First-principles data

compound & symmetry & system & functional & E$_{f}$ [eV] \\
\hline
Ag$_{2}$SiTe$_{3}$ & #14 & neutral Si interstitial (Si$_{\mathrm{i}}$), 24-atom supercell, elemental reference states & r2SCAN & 1.7 \\